Zr2HfSnTe8, sheet, +0.8% biaxial strain in its plane by DFT-PBE -> mean nearest-neighbour (NN) spacing 2.909 Å, thickness between the outermost atoms 3.547 Å, shortest Sn–X distance (X in the first shell) 3.043 Å, longest Sn–neighbour distance in the first coordination sphere 3.062 Å
Ti4Co5Pt (P4/mmm), +3% biaxial strain in the (001) plane, other dimensions held by DFT-PBE -> mean nearest-neighbour (NN) spacing 2.549 Å, shortest Pt–X distance (X in the first shell) 2.704 Å, longest Pt–neighbour distance in the first coordination sphere 3.117 Å